Simulation summary

We ran HSE06 on Ti substituting for Hf paired with N at an interstitial site in baddeleyite-type HfO2 (remark: Ti_Hf–N_i can rearrange into a lower defect) and found that its transition level above valence band (+3/+2) is 1.50 eV, its transition level below conduction band (+3/+2) is 4.19 eV, its transition level above valence band (+2/+1) is 1.89 eV, its transition level below conduction band (+2/+1) is 3.79 eV, its transition level above valence band (+1/-1) is 2.66 eV and its transition level below conduction band (+1/-1) is 3.02 eV.